{"compound": "monoclinic Ba2Co3F10", "space_group": "C2/m", "method": "r²SCAN+U", "calculated min. direct gap [eV]": 3.86}
{"compound": "trigonal YScCu2Ga2", "space_group": "P-3m1", "method": "r²SCAN", "average QTAIM atomic volume of Y [Å3]": 16.4, "average QTAIM atomic volume of Sc [Å3]": 10.9, "average QTAIM atomic volume of Cu [Å3]": 18.6, "average QTAIM atomic volume of Ga [Å3]": 21.0}
{"compound": "rhombohedral AmSb5O12", "space_group": "R-3m", "method": "HSE", "calculated min. direct gap [eV]": 3.39}
{"compound": "trigonal ZnBeTe2", "space_group": "P3m1", "method": "r²SCAN+rVV10 shifted to the HSE06 gap", "refractive index at 589 nm (E ⊥ c)": 2.81, "refractive index n in the crystallographic c direction at λ = 589 nm": 2.89}
{"compound": "monoclinic Y4Sb2PTe", "space_group": "P2/m", "method": "r²SCAN+rVV10", "perceptual lightness L*": 65, "CIE 1976 a* coordinate": 1, "CIELAB b*": -1, "metric chroma C*_ab": 1}
{"compound": "C8H2O4Br4", "space_group": "C2/m", "method": "r²SCAN+rVV10", "splitting of the top two valence bands [eV]": 0.40}
{"compound": "rhombohedral Sc3Fe7Ga2", "space_group": "R-3m", "method": "r²SCAN", "average QTAIM atomic volume of Sc [Å3]": 11.4, "average QTAIM atomic volume of Fe [Å3]": 15.7, "average QTAIM atomic volume of Ga [Å3]": 16.0}
{"compound": "tetragonal ScCr2B2", "space_group": "I4/mmm", "method": "r²SCAN", "perceptual lightness L*": 81, "CIE 1976 a* coordinate": -2, "CIELAB b*": -1, "metric chroma C*_ab": 2}
{"compound": "Mg2NiGa6", "space_group": "C2/m", "method": "r²SCAN", "hyperbolic bandwidth [eV]": 0.00, "mean ε2 over 800–2500 nm (interband only, no Drude term)": 59}
{"compound": "trigonal CaAgMnCl6", "space_group": "P-31c", "method": "r²SCAN+U", "saturation magnetisation μ_0M_s [T]": 0.22, "spin polarization P at the Fermi energy [%]": 100}
{"compound": "orthorhombic Sr3AlBi3", "space_group": "Cmce", "method": "r²SCAN+rVV10", "compression modulus [GPa]": 35}
{"compound": "orthorhombic CaCu2GaGe", "space_group": "Imm2", "method": "r²SCAN", "N_3d(E_F) of Ca in states/(eV·Ca atom)": 0.36, "N_3d(E_F) of Cu in states/(eV·Cu atom)": 0.11, "N_4s(E_F) of Ga in states/(eV·Ga atom)": 0.057, "N_4p(E_F) of Ga in states/(eV·Ga atom)": 0.30, "N_4s(E_F) of Ge in states/(eV·Ge atom)": 0.030, "N_4p(E_F) of Ge in states/(eV·Ge atom)": 0.45}